Simulation summary

## Sr3In (Fm-3m)
r²SCAN results
mean density of states in a window of roughly ±0.2 eV centred on EF: 0.699 states/eV per atom
Fermi-surface average of vF: 3.960 10⁵ m/s

## YCoPb5 (P4/mmm)
r²SCAN results
mean density of states in a window of roughly ±0.2 eV centred on EF: 0.517 states/eV per atom
spin polarisation near the Fermi level: -29.79 %
maximum spin magnetic moment on a single atom: 1.585 Bohr magnetons

## TaMoSe4 (P-6m2), uniaxial strain ε = -0.8% along [11-20]
GGA-PBEsol results
mean density of states in a window of roughly ±0.2 eV centred on EF: 0.423 states/eV per atom

## Mo3Fe3In2 (R-3m)
PW91 results
mean density of states in a window of roughly ±0.2 eV centred on EF: 0.975 states/eV per atom
spin polarisation near the Fermi level: 2.30 %
maximum spin magnetic moment on a single atom: 2.081 Bohr magnetons